DFT results

Q: What does r2SCAN molecular dynamics give for the recoil ejection of HfF from the surface of a-HfO2, initially bare, with O swapped for 2 F at 2.5 nm⁻² (outward-normal kick to the whole HfF group incl. shared ligands, 3 Hf-O, 3 Hf-F and 1 F-Hf bonds to the surface, Hf 2.83 Å below the highest atom, 1.19 nm² cell, 0 K, one trajectory, 17.96 eV recoil, departing fragment = kicked atoms plus ligands that stayed on them, minus any that broke away) (remark: may be off, as the trajectory didn't conserve energy well; a learned potential made the glass)?
A: The magnetic moment within the departing fragment's atomic spheres (at 151.44 fs) is 0.00 μB, the magnetic moment within the departing fragment's atomic spheres (at 198.04 fs) is 0.00 μB, the magnetic moment within the departing fragment's atomic spheres (at 262.64 fs) is 0.00 μB, the magnetic moment within the departing fragment's atomic spheres (at 310.01 fs) is 0.00 μB and the magnetic moment within the departing fragment's atomic spheres (at 361.48 fs) is 0.00 μB.